At the r²SCAN+D4 level, Ca4AsPF2 in Pmm2 (remark: doubtful) shows an average ε∞ of 5.656 and an orientationally averaged refractive index in the long-wavelength limit of 2.378.